{"compound": "oxygen vacancy near the interface of (0001)-oriented Al0.25Ga0.75N with Al2O3", "system": "interface 2, Al0.25Ga0.75N (000-1) (N face)/amorphous Al2O3, d = 1.7 Å into the Al2O3, site bonded to 3 Al atoms", "method": "HISS", "remark": "one site in one model; shallow levels aren't counted; the defect moves or rebonds away from this site; a lower structure may be missing", "charge state with minimum formation energy at the Al0.25Ga0.75N VBM [e]": 2, "favored charge state under n-type-limit conditions, EF = EC of Al0.25Ga0.75N [e]": 0.00}